Calculated properties

SSb2Te2 (011) surface (Pnma, no. 62), terminated by Te over Sb, from the bulk band edges
functional: r²SCAN+rVV10
ionisation energy: 4.99 eV

Cr2XeF10 (P-1), (100) surface, ending in F over XeF, from the bulk band edges
functional: r²SCAN+U+rVV10
ionisation energy: 7.91 eV

CuGaGeTe4 (I-4), (001) surface, ending in 2 Te over CuGe, from the bulk band edges
functional: HSE06 hybrid DFT
ionisation energy: 5.25 eV

Al2O6W (11-20) surface (P-31m, no. 162), terminated by 3 O over Al2W, from the bulk band edges
functional: HSE06 hybrid DFT
ionisation energy: 8.78 eV

HfZrO4 (P-1), (001) surface, ending in O over O and Zr, from the bulk band edges
functional: HSE06 hybrid DFT
ionisation energy: 8.26 eV

BiClMnS2 (001) surface (Pnma, no. 62), terminated by Bi over SCl, from the bulk band edges
functional: HSE06 hybrid DFT
ionisation energy: 5.25 eV

potassium hexabromostannate (201) surface (P4/mnc, no. 128), terminated by a half layer of Br over a half layer of Br, a half layer of K2Br2, a half layer of Br, Sn, a half layer of Br and K2Br2, from the bulk band edges
functional: r²SCAN+rVV10
ionisation energy: 7.04 eV

YMgInTe3 (Cmcm), (011) surface, ending in Mg over Te, from the bulk band edges
functional: HSE06 hybrid DFT
ionisation energy: 4.81 eV

Ag3InAl2Se6 (I-4), (110) surface, ending in Se over Ag3Al3Se4, from the bulk band edges
functional: r²SCAN+rVV10
ionisation energy: 5.92 eV

Mg3O11Ta6 (01-11) surface (P-3m1, no. 164), terminated by Ta4O5 over Mg, from the bulk band edges
functional: r2SCAN meta-GGA
ionisation energy: 3.44 eV

natalyite (NaO6Si2V), (100)-oriented surface, terminated by a half layer of NaV over O, from the bulk band edges
functional: r²SCAN+U
ionisation energy: 3.51 eV

F7SnY (10-1) surface (P2_1/c, no. 14), terminated by YF2 over 3 F, from the bulk band edges
functional: HSE06 hybrid DFT
ionisation energy: 10.80 eV

CdSe4Zn3 (100) surface (P-4m2, no. 115), terminated by Zn2Se2 over CdZnSe2, from the bulk band edges
functional: r²SCAN+rVV10
ionisation energy: 5.96 eV

AgMg2GaS4 (I-42m), (101) surface, ending in half a plane of Ag over S, from the bulk band edges
functional: r2SCAN meta-GGA
ionisation energy: 6.14 eV

Cu2GaInSe4 (102) surface (I-42m, no. 121), terminated by Se over Cu2InGaSe2, from the bulk band edges
functional: HSE06 hybrid DFT
ionisation energy: 5.58 eV

CaSnO2S (P4mm), (100) surface, ending in half a plane of SnOS over CaO, from the bulk band edges
functional: HSE06 hybrid DFT
ionisation energy: 6.58 eV